First-principles data

## B1 C2 Ru3 Sc6 Zn3 (C2/m, no. 12)
r2SCAN results
average nearest-neighbor distance at the 2-coordinate Ru site: 1.950 Å